DFT results

compound & symmetry & case & theory & remark & energy of the lowest plasmon for the best-conducting or the mean polarisation [eV] \\
\hline
Mg$_4$ZnTi$_{15}$N$_{20}$ & #83 & - & r2SCAN, for the best-conducting or the mean polarisation & - & 1.83 \\
DyZrPb & P4/nmm & - & r2SCAN, for the best-conducting or the mean polarisation & above a zero of ε1 at 1.07 eV that is too damped to count & 14.47 \\
Sc7O2N5 & Immm & - & r2SCAN, for the best-conducting or the mean polarisation & - & 1.98 \\
Sr2NbO4 & I4/mmm & - & r2SCAN+rVV10, for the best-conducting or the mean polarisation & - & 1.73 \\
Dy$_4$MgRu & #216 & - & r2SCAN, for the best-conducting or the mean polarisation & above a zero of ε1 at 0.76 eV that is too damped to count & 12.30 \\
NiAs-type RhTe & - & - & r2SCAN, for the best-conducting or the mean polarisation & above a zero of ε1 at 3.02 eV that is too damped to count & 7.03 \\
Ta$_3$N$_2$ & #194 & - & r2SCAN+rVV10, for the best-conducting or the mean polarisation & above a zero of ε1 at 0.74 eV that is too damped to count & 15.51 \\
Ta$_2$WRu & #225 & - & r2SCAN, for the best-conducting or the mean polarisation & above a zero of ε1 at 0.47 eV that is too damped to count & 15.90 \\
AgTe$_3$ & #229 & wavelength: 633, thickness: 10 & r2SCAN+rVV10, for the best-conducting or the mean polarisation & - & 2.89 \\
Mg$_2$Zn & #58 & - & r2SCAN, for the best-conducting or the mean polarisation & - & 11.37 \\
CaPr$_3$Te$_4$ & #221 & - & r2SCAN+rVV10, for the best-conducting or the mean polarisation & - & 1.90 \\
CuZnSn & #216 & - & r2SCAN, for the best-conducting or the mean polarisation & above a zero of ε1 at 1.97 eV that is too damped to count & 13.79 \\